Crystal, Symmetry, System, Functional, Remark, Energy of formation [eV]
WO3, Cmmm, "neutral O vacancy (site 2 of 2), under +0.75% of biaxial strain in the (110) plane, 32-atom cell, W-rich", DFT (PBE), doubtful: it includes the strain energy of another functional's geometry, -0.32
GeBiSb₃Te₇, "P3m1, no. 156", "neutral tellurium vacancy (site 5 of 7), 36-atom supercell, referenced to the pure elements", PET-OMAD-S (machine-learned potential), doubtful: it includes the strain energy of another functional's geometry, 1.83
NbWS₄, "P-6m2, no. 187", "neutral niobium vacancy, 24-atom supercell, referenced to the pure elements", PBE+D3(BJ), -, 5.75
palladium diantimonide, "Pa-3, no. 205", "neutral antimony self-interstitial, 24-atom cell, Pd-rich growth conditions", DFT (PBEsol), -, 3.74
TiO2-II, Pbcn, "neutral H interstitial, 24-atom cell, O-rich", SevenNet-l3i5+D3(BJ) (machine-learned potential), -, 0.37
YGa₂, "P6/mmm, no. 191", "neutral yttrium vacancy, 24-atom cell, Ga-rich growth conditions", RPBE, doubtful: it includes the strain energy of another functional's geometry, 1.83
ordered KO₃Br₀.₅Cl₀.₅, "R3m, no. 160", "neutral chlorine vacancy, 70-atom supercell, referenced to the pure elements", DFT (PBEsol), -, 1.67
TiTaCo₆, "P4/mmm, no. 123", "neutral cobalt vacancy (next to 8 Co and 4 Ti), 32-atom supercell, referenced to the pure elements", PET-OMat-S (machine-learned potential), -, 2.01
Ti₃CN₂, "Immm, no. 71", "neutral nitrogen-on-carbon antisite, 30-atom supercell, referenced to the pure elements", DFT (PBEsol), -, -1.93
Hf3ZrO8, I-42m, "neutral H interstitial, 24-atom cell, from the pure elements", SevenNet-l3i5 (machine-learned potential), -, 1.91
Li₂AgCl₃, "Immm, no. 71", "neutral interstitial fluorine, 30-atom supercell, referenced to the pure elements", SevenNet-l3i5+D3(BJ) (machine-learned potential), -, -1.83
ordered Ta₀.₅Nb₀.₅As₀.₅P₀.₅, "Imm2, no. 44", "neutral tantalum vacancy, 36-atom supercell, referenced to the pure elements", DFT (r2SCAN), -, 4.02